DFT results

Calculations on the Ge–H bond-breaking reaction between the HF2⁻ anion and the Ge model cluster GeH(GeH3)2-H with water as solvent (no further explicit waters, etchant at 1 mol/L, direct path with no adduct) with r²SCAN-D4/SMD//B3LYP-D4 (remark: this method missed its lab check; with so few waters the separated reactants lie too high, so the etchant seems too reactive) yield a G_rel of the reactant complex (RC) at 25 °C, with the infinitely separated reactants set to zero of 23.6 kJ mol⁻¹, a free energy change at 25 °C from the separate reactants to the transition state for Ge-F bond making, Ge-H bond breaking and H transfer of 111.3 kJ mol⁻¹ and a product-complex free energy at 25 °C, referenced to the free reactants of 18.5 kJ mol⁻¹.
Calculations on the reaction Hf* + 4 F* + 2 Si(CH3)3(OCH3)(g) → Hf vacancy + HfF2(OCH3)2(g) + 2 SiF(CH3)3(g) at a top Hf atom (originally bonded to 6 F) on amorphous HfF4 (1.39 nm² cell) with ωB97M-V//r²SCAN+rVV10 (remark: r2SCAN+rVV10 missed its lab check on which materials etch; one site of one small amorphous model) yield a total reaction energy per atom removed of 2.77 eV.
With PBE0-D3(BJ)/SMD//B3LYP-D4, we obtain for the Si–O bond-breaking reaction of the OH⁻ anion with the silylated oxide or low-κ film model cluster SiF3-OSi(CH3)3 in water (microsolvated by 3 extra waters, 1 mol/L etchant, associative route) (remark: this method missed its lab check; no saddle was found, so a constrained structure stands in for it) a free energy of TS1 (Si–O formation with H transfer) relative to the isolated reactants at 25 °C of 37.2 kJ mol⁻¹.
With r²SCAN+rVV10//rev-vdW-DF2, we obtain for cyclo-CH(CH2CH3)CH2CH2CH2CH2 adsorbed on Ru(10-15) (remark: the same calculation in rev-vdW-DF2 missed its lab check) a binding energy to the surface (negative if bound) of -1.38 eV and a formation energy relative to CH4(g) and H2(g) of 3.89 eV.
With r²SCAN with a full core hole, we obtain for an O atom (neighbours Ga at 1.81 Å (which has 4 O), Zn at 1.96 Å (4 O), Zn at 1.96 Å (4 O); 2.81 Å from the defect) at an O vacancy (charge 0; the missing O was bonded to 1 In, 1 Ga and 2 Zn; nearest metals In at 1.7 Å, Ga at 1.7 Å, Zn at 2.4 Å, Zn at 2.8 Å and In at 3.6 Å) in amorphous form of InGaZnO4 (spectrum broadened by 1 eV, photon energies calibrated using the experimental ZnO peak) (remark: such values missed their lab check; a learned potential made the glass) a leading-edge position of the O K-edge XAS at σ_abs = 0.25 Mb of 531.75 eV, an absorption-weighted mean photon energy ⟨E⟩ at the O K edge from 528 to 548 eV of 538.81 eV, an energy position of peak 1 of 5 in the O K-edge X-ray absorption near-edge structure of 533.0 eV, a photon energy of O K-edge absorption peak 2 of 5 of 535.5 eV, a position of the 3rd of 5 oxygen K-edge X-ray absorption peaks of 538.9 eV and a X-ray absorption peak energy Ep (O K edge, 4th of 5 peaks) of 540.5 eV.
Calculations on an O atom (bonded to 1 In, 1 Ga and 1 Zn; 3.91 Å from the defect) at an O vacancy holding two H (charge +2; as one H on metal and a hydroxyl; the missing O was bonded to 2 In and 1 Ga; nearest metals Ga at 1.7 Å, In at 2.1 Å, Zn at 3.2 Å, In at 3.3 Å and Zn at 3.4 Å) in amorphous indium gallium zinc oxide with an atomic ratio of In:Ga:Zn = 5:1:6 with HSE06 on r²SCAN geometries (remark: such values missed their lab check; a learned potential made the glass) yield a ¹⁷O C_Q of -4.88 MHz.
With rev-vdW-DF2, we obtain for the band of the Si-H stretch of SiH3 bonded to N (2 modes per cell) at the reacting site after the step N-H* + SiH3(NiPr2) → N-SiH3* + HNiPr2 on β-Si3N4(0001) with 6.0 NH2/nm² and 6.0 NH/nm² (simulation cell of 1.5 nm²) (remark: not checked against measurements; the product may have lower forms) an integrated IR absorption intensity per cell, polarised along the surface normal of 56 km/mol.
Calculations on a C atom (bonded to H and 2 C, and to Mo of the surface; C-C 1.43 to 1.45 Å, C-surface Mo 2.20 Å; one of 2 alike) of intact adsorbed pyridine on pristine molybdenum (110) substrate (at a coverage of 0.89/nm²) with PBEsol ΔSCF on r²SCAN+rVV10 geometries (remark: its lab check passed, but had no case like this) yield a C 1s binding energy (referenced to the Fermi level, calibrated to one measured line) of 284.09 eV.